According to PBE with saddles, Ag–0.2% Bi with a grain size of 80 nm and Σ5(100) twist grain boundaries has an Ag grain-boundary diffusion activation energy at the post-anneal solute coverage of 0.585 eV, a solute concentration in the grain interior of 0.163 at% and a segregation energy E_seg of -0.337 eV.
According to PBE with saddles, Ag with 0.08% Sb, 40 nm grains and Σ5(310) boundaries has an Ag grain-boundary diffusion activation energy at the post-anneal solute coverage of 0.428 eV, a solute concentration in the grain interior of 0.015 at% and a segregation energy E_seg of -0.432 eV.
According to PBE saddles and defect formation energies, linear in coverage, 200 nm grain size Ag–1% Zr with Σ5(310) CSL boundaries has an Ag grain-boundary diffusion activation energy at the post-anneal solute coverage of 0.914 eV.